crystal & space group & system & theory & remark & result \\
\hline
PdNi3Si4 & Pm & -1% uniaxial strain along [001] & PBE & - & density of electronic states g(E) within roughly 0.2 eV on either side of the Fermi level 0.278 states/eV per atom \\
NaZn$_{2}$ & P6/mmm & - & PBEsol & - & density of electronic states g(E) within roughly 0.2 eV on either side of the Fermi level 0.342 states/eV per atom \\
NbSe$_{4}$W & - & isolated sheet & PBEsol & - & density of electronic states g(E) within roughly 0.2 eV on either side of the Fermi level 0.589 states/eV per atom \\
Sr2MnFeO6 & P4/mmm & +2.25% shear strain between [110] and [001] & PBEsol & - & density of electronic states g(E) within roughly 0.2 eV on either side of the Fermi level 0.275 states/eV per atom; spin polarization near the Fermi level 32.14 %; maximum local spin moment 2.791 Bohr magnetons; strain-induced change in total energy 1.940 meV/atom; τ 2.538 GPa \\
AuCuHf$_{4}$ & C2/m & (001) in-plane biaxial strain of -2% & PBE & - & density of electronic states g(E) within roughly 0.2 eV on either side of the Fermi level 0.487 states/eV per atom; strain-induced change in total energy 9.875 meV/atom; average in-plane stress (tensile positive) -4.052 GPa \\
B2 AgLu & - & - & WC & - & density of electronic states g(E) within roughly 0.2 eV on either side of the Fermi level 0.525 states/eV per atom; average band velocity magnitude at E$_{F}$ 6.346 10⁵ m/s; Hill-averaged shear modulus G$_{H}$ 38.58 GPa; VRH Young's modulus 101.9 GPa; elastic constant C$_{11}$ 128.2 GPa; elastic constant C$_{12}$ 77.48 GPa \\
AgAuMg$_{6}$ & P4/mmm & lattice fixed to that of Mg$_{6}$AuCu & PBEsol & - & density of electronic states g(E) within roughly 0.2 eV on either side of the Fermi level 0.335 states/eV per atom \\
Co$_{3}$Fe$_{2}$Ni & P3m1 & (11$\bar{2}$0) in-plane biaxial strain of +3% & LDA & - & density of electronic states g(E) within roughly 0.2 eV on either side of the Fermi level 1.185 states/eV per atom; spin polarization near the Fermi level -64.93 %; maximum local spin moment 2.523 Bohr magnetons \\
CoIrNi$_{2}$Si$_{4}$ & Pm & (001) in-plane biaxial strain of +1.2% & PBE & - & density of electronic states g(E) within roughly 0.2 eV on either side of the Fermi level 0.368 states/eV per atom; strain-induced change in total energy 3.385 meV/atom; average in-plane stress (tensile positive) 3.504 GPa \\
IrPtSi$_{4}$ & R$\bar{3}$m & under 2 GPa & r2SCAN+rVV10 & - & density of electronic states g(E) within roughly 0.2 eV on either side of the Fermi level 0.192 states/eV per atom \\
Se$_{4}$SnZr & - & isolated sheet, isotropic in-plane strain of -1.6% & PBEsol & - & density of electronic states g(E) within roughly 0.2 eV on either side of the Fermi level 0.193 states/eV per atom \\
CNTi$_{2}$ & R$\bar{3}$m & (0001) in-plane biaxial strain of +2% & r2SCAN & - & density of electronic states g(E) within roughly 0.2 eV on either side of the Fermi level 0.323 states/eV per atom; average band velocity magnitude at E$_{F}$ 6.032 10⁵ m/s; strain-induced change in total energy 14.35 meV/atom; average in-plane stress (tensile positive) 11.56 GPa \\
Nb$_{3}$Ta & Fm$\bar{3}$m & - & WC & - & density of electronic states g(E) within roughly 0.2 eV on either side of the Fermi level 1.469 states/eV per atom; average band velocity magnitude at E$_{F}$ 5.332 10⁵ m/s \\
GaNi$_{3}$SbZn$_{3}$ & Amm2 & (001) in-plane biaxial strain of -1.2% & PBEsol & - & density of electronic states g(E) within roughly 0.2 eV on either side of the Fermi level 0.425 states/eV per atom; strain-induced change in total energy 1.774 meV/atom; average in-plane stress (tensile positive) -1.691 GPa \\
AsCu$_{2}$Mn$_{2}$Sb & P4mm & +2.4% axial strain along [001] at fixed cross-section & PBEsol & not the ground state & density of electronic states g(E) within roughly 0.2 eV on either side of the Fermi level 0.611 states/eV per atom; spin polarization near the Fermi level -37.27 %; maximum local spin moment 3.591 Bohr magnetons; strain-induced change in total energy 4.000 meV/atom; uniaxial stress σ (positive in tension) 3.450 GPa \\
Sr2TaSnO6 & P4/mmm & at 2.5 GPa & r2SCAN+rVV10 & - & density of electronic states g(E) within roughly 0.2 eV on either side of the Fermi level 0.150 states/eV per atom \\